DFT results

* ordoñezite (ZnSb₂O₆), (100)-oriented surface: r2SCAN meta-GGA surface energy 1.33 J/m2
* KLaS2 [R-3m], (0001) surface: r²SCAN+rVV10 surface energy 0.60 J/m2
* La5Al3Ti3O18 [C2/m], (11-1) surface: r2SCAN meta-GGA surface energy 1.39 J/m2
* Co1 Ru1 Y2 (331) surface [Fm3̄m]: r2SCAN meta-GGA surface energy 1.53 J/m2
* Ge2 Hg1 Li4 O7 [Cc]: r2SCAN meta-GGA formation energy -1.86 eV/atom
* Ac4Co3WO12 [P21/c]: r²SCAN+U density 9.02 g/cm³, energy above competing phases -8 meV/atom
* Cd5 Hg1 Se4 Te2 [C2]: an optimally tuned hybrid (PBE-based, with a spin-orbit correction) theoretical excess of the least direct gap over the band gap, by the optimally tuned hybrid 0.00 eV
* Cu1 Ru1 Sc1 Zr1 [P4/nmm], compare: mixture: RPBE volume in RPBE 17.76 Å³ per atom, formation energy in RPBE -0.415 eV per atom
* Mg2 Te3 Zn1 [Imm2]: HSE06 with spin-orbit coupling where it matters, averaged at 300 K, over all directions mean hole mass in HSE06 0.72 mₑ
* Br4 Li2 Pd1 [Cmce]: r²SCAN+rVV10 magnetic moment 0.00 μB/atom
* BeCl2 [R3m]: HSE06 hybrid DFT theoretical least direct gap 4.86 eV
* Fe1 Ni19 O20 [C2/c]: r²SCAN+U shear modulus 104 GPa, Young's modulus 267 GPa
* RbTi5O8 [Pm]: r2SCAN meta-GGA (remark: the magnetic order is undecided) largest atomic moment 0.42 μB, magnetisation 0.07 T, lead of parallel spins over the best other order 0.0 meV per magnetic atom
* Nb1 Pd1 Ta10 [Cmmm]: r2SCAN meta-GGA bulk modulus 205 GPa
* N9 Sr1 Th2 Zr6 [C2/m]: r2SCAN meta-GGA magnetic moment 0.00 μB/atom
* Al1 Ca2 Pd7 [P4/mmm]: r2SCAN meta-GGA formation energy -0.65 eV/atom